Computed values

r²SCAN-D4//ωB97X-D3(BJ) gives the gas-phase dissociative ionization e⁻ + Rh(acac) → Rh⁺ + acac + 2 e⁻ (acac: acetylacetonato) (remark: not checked against measurements; a ground state's spin is unsure; an atom's spin-orbit lowering may be too small) an Eth (thermochemical, 0 K) of 11.10 eV. r²SCAN+rVV10 gives polar orthorhombic (Pca21) ZrO2 with Y on 3.12% of the cation sites and F on 1.56% of the anion sites (stress-free, one quasi-random Zr31YO63F cell, single domain, axis 1 the long one and 3 along the polarization as counted from fluorite) (remark: not checked against measurements) a piezoelectric tensor component e33 of -1.61 C m⁻², a piezoelectric tensor component e31 of -1.62 C m⁻², a piezoelectric tensor component e32 of -1.86 C m⁻², a piezoelectric tensor component e15 of -0.25 C m⁻² and a piezoelectric tensor component e24 of 0.72 C m⁻².